Computed values

C13H9N2O3ReS in P-1, no. 2
functional: HSE06
calculated min. direct gap: 2.48 eV
calculated E$_{gap}$ with SO coupling: 2.45 eV
calculated minimum vertical band gap in the presence of SOC: 2.46 eV